r2SCAN+rVV10 on rescaled r2SCAN geometries gives H trapped at a vacancy of Si in cubic CoSi (space group No. 198) (remark: not checked against measurements) a log10 of the vacancy concentration per host atom required to trap 50% of the H at 100 °C of -19.7, a log10 of the vacancy concentration per host atom required to trap 50% of the H at 400 °C of -11.1 and a log10 of the vacancy concentration per host atom required to trap 50% of the H at 800 °C of -7.1.